Calculations on a (0 1 0) slab of LaYPt2 [Amm2] (11.5 Å film) with hybrid DFT (HSE06) yield a theoretical band gap of 0.00 eV.

With SG4, we obtain for Y3ScSb3Te [Amm2] a theoretical band gap of 0.00 eV.

Calculations on ordered In0.5Al0.5N [Pna2_1] with hybrid DFT (HSE06) yield a theoretical band gap of 2.83 eV. When In0.5Al0.5N (alloy, wurtzite, P63mc) is measured, the optical gap is 2.56 eV (film, sputtered on sapphire, degenerate n-type 10^20-10^21 cm-3, Burstein-Moss shifted).

With r2SCAN+D3(BJ)-ATM, we obtain for a (1 1 0) slab of Pd4AuSn [C2/m] (14.2 Å film) a theoretical band gap of 0.00 eV.

With rev-vdW-DF2, we obtain for a sheet of Zr3S3Se2Te [Cm] (2 layers) a theoretical band gap of 0.00 eV.

Calculations on HfTiVSi2Ge [Pmmn] with DFT (LDA) yield a theoretical band gap of 0.00 eV.

With hybrid DFT (HSE06), we obtain for the (100) surface of Pd2CuAl [I4/mmm] (6.0 Å film) a theoretical band gap of 0.00 eV.

With DFT-PBEsol, we obtain for a (1 1 0) slab of CaMgGa2 [Fm-3m] (9.8 Å film) a theoretical band gap of 0.00 eV.

Calculations on Zr5In3 [Fmmm] with hybrid DFT (HSE06) yield a theoretical band gap of 0.00 eV.

With hybrid DFT (HSE06), we obtain for a (1 0 1) slab of RhNi2Zn3 [P4/mmm] (5.5 Å film) a theoretical band gap of 0.00 eV.

Calculations on the (001) surface of Ni2SeTe2 [P-1] (14.9 Å film) with HSEsol yield a theoretical band gap of 0.00 eV.

Calculations on a (010) film of CaAgGe2 (about 8 Å thick (on the ordered crystal's own axes)) with DFT-PBEsol yield a theoretical band gap of 0.00 eV.

Calculations on TiNi2Si3 [I4/mmm] with r2SCAN+rVV10 yield a theoretical band gap of 0.00 eV.

Calculations on the (100) surface of Zr4IrGa [I422] (16.5 Å film) with DFT-PBEsol yield a theoretical band gap of 0.00 eV.

Calculations on the (100) surface of IrIn [C2/m] (6.5 Å film) with DFT (r2SCAN) yield a theoretical band gap of 0.00 eV.

With hybrid DFT (HSE06), we obtain for Nb3Ni [Pm-3n] a theoretical band gap of 0.00 eV.

Calculations on K2TiBr4I2 [C2/m] with rev-vdW-DF2 yield a theoretical band gap of 1.29 eV.

Calculations on a (11-20) slab of GaAl5 [P-6m2] (5.7 Å film) with hybrid DFT (HSE06) yield a theoretical band gap of 0.00 eV.

Calculations on CrTaC2 [P4/mmm] with hybrid DFT (HSE06) yield a theoretical band gap of 0.00 eV.

Calculations on Mg2AuAg [Fm-3m] with hybrid DFT (HSE06) yield a theoretical band gap of 0.00 eV.

Calculations on the (010) surface of CoPS [Pmn21] (17.5 Å film) with DFT (r2SCAN) yield a theoretical band gap of 0.00 eV. When bulk CoPS (pyrite-type derivative, tetragonal) is measured, the band gap is 0.4 eV (298 K).

With hybrid DFT (HSE06), we obtain for K2SrZn2S4 [C2/m] a theoretical band gap of 3.19 eV.

With DFT-PBEsol, we obtain for the (110) surface of Ni3AgAl4 [P4/mmm] (10.2 Å film) a theoretical band gap of 0.00 eV.

Calculations on the (001) surface of Ta10Nb [C2/m] (14.2 Å film) with HSE12s yield a theoretical band gap of 0.00 eV.

Calculations on a (1 1 0) slab of TiVWMn [F-43m] (8.5 Å film) with hybrid DFT (HSE06) yield a theoretical band gap of 0.00 eV.

With HSE06@PBE, we obtain for a sheet of ordered W0.5Mo0.5S0.5Se1.5 [P2_1/m] (2 layers) a theoretical band gap of 1.70 eV.

Calculations on a (1 0 0) slab of CaIrB [C2/m] (3.5 Å film) with hybrid DFT (HSE06) yield a theoretical band gap of 0.00 eV.

Calculations on AgCu2AsSe4 [Fmm2] with hybrid DFT (HSE06) yield a theoretical band gap of 0.46 eV.

Calculations on Sc4Y4As4Bi3Sb [R3m] with DFT-PBEsol yield a theoretical band gap of 0.00 eV.

Calculations on a sheet of In2PbF4 [I4/mmm] (4 layers) with HISS+SOC yield a theoretical band gap of 1.37 eV.

With HISS, we obtain for Pt4PdZn5 [P4/mmm] a theoretical band gap of 0.00 eV.

Calculations on ZrNi5Pt3 [Imm2] with DFT-PBEsol yield a theoretical band gap of 0.00 eV.